{"formula": "amorphous In-Ga-Zn-O (In:Ga:Zn = 10:1:1)", "case": "O atom (neighbours In at 2.11 Å (which has 5 O), In at 2.20 Å (5 O), In at 2.21 Å (5 O), In at 2.30 Å (4 O); 2.7 Å from the defect) at an O vacancy (charge 0; the missing O was bonded to 4 In; nearest metals In at 1.5 Å, In at 1.9 Å, In at 2.4 Å, In at 2.6 Å and In at 3.7 Å)", "xc": "HSE06 ΔSCF on r²SCAN geometries", "remark": "not checked against measurements; a learned potential made the glass; includes a lasting rearrangement of the glass", "O 1s binding energy relative to the average for oxygen in the defect-free film [eV]": 0.04}
{"formula": "amorphous Al2O3 with 7.2 F per nm²", "case": "O atom (bonded to H and C; donating an H bond to O) of intact adsorbed hexafluoroacetylacetone (enol), coverage 0.90 per nm²", "xc": "PBEsol ΔSCF on r²SCAN+rVV10 geometries", "remark": "not checked against measurements; one small patch, and a learned potential made the glass; the surface is metastable, as it has a lower form", "O 1s core-level shift (CLS) vs. O bonded to H and C in gas-phase Hhfac [eV]": 0.05}
{"formula": "non-crystalline HfO2 layer over a non-crystalline InGaZn4O7 underlayer", "case": "O atom (bonded to 3 Hf at 2.02 to 2.38 Å and 1 Zn at 2.04 Å; 1.4 Å from the defect's centre; 3.5 Å into the amorphous HfO2 from the interface) at an O vacancy (charge +2; 3.1 Å into the amorphous HfO2 from the interface) in a stack", "xc": "PBEsol ΔSCF on HSE06 geometries", "remark": "atoms' shifts narrowly missed their lab check; one small model of the interface; includes a wider rearrangement of the stack", "XPS binding-energy shift of O 1s from the same atom's defect-free value [eV]": 0.78, "O 1s core-level shift in the initial-state approximation, with respect to the same atom in the absence of the defect [eV]": 0.83, "core-hole screening contribution to the O 1s shift with respect to the same atom in the absence of the defect [eV]": -0.05}
{"formula": "amorphous In-Ga-O with In:Ga = 1:2", "case": "O atom (of a hydroxyl; neighbours Ga at 1.96 Å (which has 5 O), In at 2.23 Å (6 O); H at 0.971 Å; 0.97 Å from the defect) at interstitial H (charge +1; as a hydroxyl; nearest metals Ga at 2.5 Å, Ga at 2.7 Å, Ga at 2.7 Å, In at 2.7 Å and Ga at 3.3 Å)", "xc": "HSE06 ΔSCF on r²SCAN geometries", "remark": "a learned potential made the glass; without the cell's charged background, about 0.2 eV higher per unit of positive charge", "O 1s binding energy relative to the average for oxygen in the defect-free film [eV]": 1.25}
{"formula": "bare Cu(111) surface", "case": "O atom (bonded to C; one of 3 alike) of intact adsorbed tricarbonyl(1,3-cyclohexadiene)ruthenium, coverage 1.14 per nm²", "xc": "PBEsol ΔSCF on r²SCAN+rVV10 geometries", "remark": "not checked against measurements; partly dissociated, with a bond stretched by over 18%; at best metastable, as a reacted form is lower", "core-level O 1s binding-energy shift (relative to O bonded to C in gaseous Ru(chd)(CO)3, after adding the adsorbate-free surface's work function) [eV]": -2.31}
{"formula": "Mo(110)/a-Al2O3/Mo(110) MIM structure with 6.2 added oxygen atoms per nm²", "case": "O atom (bonded to 3 Al at 1.76 to 2.01 Å; 3.5 Å from the defect's centre; 3.5 Å into the amorphous Al2O3 from the electrode's outer plane) at La on Al's site (2.4 Å into the amorphous Al2O3 from the electrode's outer plane) in a stack", "xc": "PBEsol ΔSCF on r²SCAN geometries", "remark": "atoms' shifts narrowly missed their lab check; one small model of the interface; the stack has a lower, rebuilt form", "XPS binding-energy shift of O 1s from the same atom's defect-free value [eV]": -0.37, "O 1s core-level shift in the initial-state approximation, with respect to the same atom in the absence of the defect [eV]": -0.43, "core-hole screening contribution to the O 1s shift with respect to the same atom in the absence of the defect [eV]": 0.06}
{"formula": "non-crystalline Al2O3 layer over a non-crystalline InGa3Zn2O8 underlayer", "case": "O atom (bonded to 3 Al at 1.77 to 1.80 Å; 2.5 Å from the defect's centre; 3.7 Å into the amorphous Al2O3 from the interface) at interstitial O (charge -2; 2.8 Å into the amorphous Al2O3 from the interface) in a stack", "xc": "r²SCAN ΔSCF on HSE06 geometries", "remark": "atoms' shifts narrowly missed their lab check; one small model of the interface; includes a wider rearrangement of the stack", "XPS binding-energy shift of O 1s from the same atom's defect-free value [eV]": -0.96}
{"formula": "amorphous In-Ga-Zn oxide (In:Ga:Zn = 1:4:1)", "case": "O atom (of a hydroxyl; neighbours Ga at 1.89 Å (which has 5 O), Ga at 1.90 Å (4 O); H at 1.002 Å; 1.0 Å from the defect) at interstitial H (charge -1; as a hydroxyl; nearest metals Ga at 2.3 Å, Ga at 2.4 Å, Ga at 2.6 Å, Ga at 2.7 Å and Ga at 2.8 Å)", "xc": "r²SCAN ΔSCF", "remark": "a learned potential made the glass; metals trap two of the electrons, and in HSE06 such forms are almost never as stable as charge +1; includes a lasting rearrangement of the glass; without the cell's charged background, about 0.2 eV higher per unit of positive charge", "O 1s binding energy relative to the average for oxygen in the defect-free film [eV]": 1.71}